Relaxed structures from a DFT study of Mn on Ga's site next to Zn on Ga's site in GaN (P63mc)

They can include metastable forms, forms that only their symmetry keeps from distorting, and reference structures, such as a clean host or a free molecule. Many lattices were held, and may come from another functional. Learned potentials proposed many of the starting structures, and made any amorphous part.

A supercell with the defect (76 Ga, 1 Mn, 78 N and 1 Zn atoms, charge -1, net moment 4 μB), relaxed in HSE06:
156
Lattice="11.1438 -2.7574 5.1846 -1.592 -8.2721 10.3692 6.3679 -5.5148 -10.3692" pbc="T T T"
N 7.968 -6.447 -8.414
Ga 6.367 -7.348 -7.78
N 6.368 -7.354 -5.823
N 9.55 -7.355 -5.816
N 12.733 -7.354 -5.823
N 4.777 -4.595 -5.827
Ga 6.369 -9.189 -5.179
Ga 9.548 -9.193 -5.177
Ga 4.779 -6.427 -5.189
Ga 7.957 -6.432 -5.181
Ga 11.142 -6.435 -5.182
N 6.365 -9.192 -3.224
N 9.545 -9.196 -3.221
N 12.732 -9.191 -3.23
N 15.912 -9.201 -3.23
N 4.778 -6.433 -3.234
N 7.955 -6.44 -3.222
N 11.138 -6.439 -3.227
N 3.185 -3.676 -3.234
N 6.367 -3.684 -3.225
Ga 4.76 -10.119 -2.608
Ga 7.952 -10.119 -2.571
Ga 11.141 -10.112 -2.59
Ga 14.327 -10.11 -2.595
Ga 6.359 -7.355 -2.572
Ga 9.547 -7.357 -2.585
Ga 12.74 -7.349 -2.594
Ga 15.937 -7.344 -2.606
Ga 4.776 -4.595 -2.592
Ga 7.955 -4.598 -2.59
N 6.372 -12.877 -0.651
N 4.723 -10.14 -0.691
N 7.987 -10.155 -0.618
N 11.152 -10.112 -0.638
N 14.331 -10.108 -0.642
N 9.546 -7.358 -0.631
N 12.735 -7.351 -0.639
N 3.179 -7.343 -0.65
N 6.345 -7.308 -0.618
N 4.766 -4.58 -0.637
N 7.964 -4.592 -0.636
N 11.143 -4.598 -0.639
N 3.181 -1.837 -0.639
Ga 4.772 -11.954 -0.003
Ga 7.964 -11.971 0.007
Ga 11.143 -11.95 -0.002
Ga 14.326 -11.945 -0.009
Mn 6.342 -9.207 0.035
Ga 9.55 -9.202 0.01
Ga 12.739 -9.19 -0.003
Ga 4.761 -6.42 0.007
Ga 7.951 -6.433 0.01
Ga 11.141 -6.437 0
Ga 14.334 -6.43 -0.009
Ga 3.179 -3.67 0.002
Ga 6.368 -3.678 -0.003
Ga 1.59 -0.917 0.002
N 4.782 -12.016 1.917
N 14.32 -11.944 1.938
N 3.129 -9.152 1.917
N 6.499 -9.117 1.913
N 9.554 -14.71 1.954
N 7.967 -11.956 1.961
N 11.144 -11.95 1.952
N 9.587 -9.189 1.961
N 12.745 -9.188 1.95
N 1.586 -6.418 1.954
N 4.776 -6.425 1.961
N 7.98 -6.406 1.961
N 11.149 -6.431 1.954
N 3.184 -3.676 1.957
N 6.369 -3.674 1.955
N 9.558 -3.671 1.951
Ga 6.354 -12.864 2.584
Ga 9.552 -12.871 2.594
Ga 12.736 -12.869 2.587
Zn 4.784 -10.105 2.569
Ga 7.989 -10.109 2.589
Ga 11.161 -10.112 2.595
Ga 14.333 -10.109 2.588
Ga 3.182 -7.365 2.583
Ga 9.556 -7.352 2.591
Ga 12.74 -7.351 2.59
Ga 6.385 -7.331 2.589
Ga 1.589 -4.591 2.594
Ga 4.775 -4.594 2.596
Ga 7.967 -4.582 2.594
Ga 11.146 -4.593 2.59
Ga 3.185 -1.84 2.596
Ga 6.37 -1.837 2.592
N 14.317 -15.637 4.533
N 6.367 -12.873 4.547
N 9.548 -12.871 4.548
N 12.718 -12.871 4.533
N 1.594 -10.109 4.541
N 7.967 -10.111 4.547
N 11.147 -10.112 4.549
N 3.183 -7.35 4.545
N 9.553 -7.352 4.548
N 6.371 -7.347 4.547
N 12.733 -7.35 4.545
N 1.59 -4.594 4.549
N 7.958 -4.594 4.549
N 11.142 -4.596 4.545
N 4.787 -10.105 4.6
N 4.773 -4.593 4.552
Ga 12.739 -14.704 5.181
Ga 7.954 -11.95 5.18
Ga 11.141 -11.952 5.187
Ga 4.778 -11.931 5.175
Ga 14.319 -11.948 5.181
Ga 3.201 -9.198 5.173
Ga 6.362 -9.195 5.178
Ga 9.554 -9.192 5.183
Ga 12.738 -9.191 5.187
Ga 1.595 -6.436 5.181
Ga 4.774 -6.438 5.18
Ga 7.959 -6.433 5.184
Ga 11.143 -6.432 5.184
Ga 6.367 -3.675 5.186
Ga 9.55 -3.674 5.187
N 12.734 -14.706 7.134
N 7.954 -11.951 7.137
N 11.129 -11.951 7.139
N 3.179 -9.19 7.142
N 6.375 -9.188 7.145
N 9.553 -9.19 7.139
N 1.592 -6.435 7.136
N 4.774 -6.434 7.138
N 7.959 -6.435 7.139
N 11.142 -6.43 7.139
Ga 9.547 -12.869 7.775
Ga 12.751 -12.856 7.763
Ga 1.593 -10.109 7.774
Ga 4.776 -10.112 7.762
Ga 7.96 -10.112 7.772
Ga 11.148 -10.113 7.769
Ga 0.001 -7.356 7.772
Ga 3.182 -7.357 7.777
Ga 6.367 -7.355 7.774
Ga 9.553 -7.352 7.774
N 4.78 -10.114 9.725
N 7.962 -10.111 9.726
N 11.147 -10.112 9.725
N 3.193 -7.368 9.732
N 6.368 -7.353 9.727
N 9.554 -7.352 9.729
Ga 11.15 -11.952 10.361
Ga 7.962 -11.948 10.367
Ga 3.188 -9.2 10.366
Ga 6.369 -9.193 10.361
Ga 9.555 -9.195 10.359
N 11.145 -11.952 12.317
N 6.369 -9.192 12.315
N 9.554 -9.199 12.305
Ga 7.962 -10.107 12.957
